Task: estimate the HSE06 hybrid DFT result for RbKLiSb [P-6m2].
Answer: theoretical direct band gap 1.040 eV

Q: What does PBE+U give for Ni2SmSrO5 [Pmma, no. 51]?
A: The cell parameter a is 7.766 Å, the lattice parameter b is 3.883 Å and the c lattice constant is 7.607 Å.

Q: What does MS-PBEl give for MoTi2Zr2C4 [Cm, no. 8]?
A: The density of states N(E) averaged over approximately EF ± 0.2 eV is 0.434 states/eV per atom.

Task: estimate the r2SCAN-L result for MnCo [P3m1, no. 156] (+1.2% biaxial strain in the (10-10) plane).
Answer: net spin moment 0.83 Bohr magnetons per atom

Task: estimate the r2SCAN meta-GGA result for OsRu3Te4Se4 [C2/m, no. 12] (+1.5% uniaxial strain along [100]).
Answer: E(ε) − E(0) 1.986 meV per atom and uniaxial stress σ (positive in tension) 2.071 GPa

Task: estimate the DFT (PBEsol) result for Ni6PdFe5 [Cmmm, no. 65] (-3% uniaxial strain along [100]).
Answer: net spin moment 1.44 Bohr magnetons per atom

Q: What does PBEsol+DMFT give for Mg2HfZrRh2Ga2 [P-4m2] (P-4m2 order with 100% unlike pairs)?
A: The theoretical band gap is 0.00 eV.

Q: What does DFT (PBEsol) give for InPdCaGe [R3m, no. 160]?
A: The average volume per atom is 22.7 A^3/atom.